First-principles data

compound; symmetry; case; functional; mean atomic volume [A^3/atom]
orthorhombic Ga2AlB2N5; #44; -; rVV10; 9.1
tetragonal Ti2Rh3Co3; #115; (001) in-plane biaxial strain of +0.5%; PBE; 13.0